compound; space group; case; method; remark; result
NbW2MoSe8; No. 8; neutral W vacancy (site 1 of 2), 24-site supercell, all Δμ = 0 relative to the elemental phases; MACE-MPA-0 (machine-learned potential); doubtful: it includes the strain energy of another functional's geometry; formation energy 3.23 eV
Pd3Te3Se; No. 8; -; r2SCAN+SOC; doubtful: it includes the strain energy of another functional's geometry; heat of formation -0.33 eV/atom
Mo3GeSi5; Imm2; (010) surface, 19.3 Å film; r2SCAN+SOC; doubtful: it includes the strain energy of another functional's geometry; γ_surf 2.89 J m-2
VMoO5 (vanadyl molybdate); No. 85; Ge at the O position (2-fold site), 1 of 20 replaced; DFT-PBEsol; -; "electronic density of states near the Fermi level (within about 0.4 eV) 0.358 states/eV per atom; electron spin polarization in an energy window around EF 35.97 %; net magnetic moment of the simulation cell (spin only) 5.982 μ_B"
Ca2MgO3; P-3m1; (11-20) surface, 6.5 Å film; DFT-PBEsol; -; electron affinity (EA) 1.54 eV
Mg2SeTe(110) surface; No. 122; t_film = 13.1 Å; optB86b-vdW; -; computed VBM–CBM gap 2.48 eV
Ti2Ag; I4/mmm; (101) surface, 14.1 Å film; DFT-r2SCAN; -; "mean nearest-neighbor separation 2.779 Å; film thickness measured between the outermost atomic centers 12.89 Å; minimum interatomic distance 2.648 Å"
ScRhCoIn; F-43m; neutral Sc vacancy, 32-atom cell, from the pure elements; r2SCAN+rVV10; -; formation energy 4.39 eV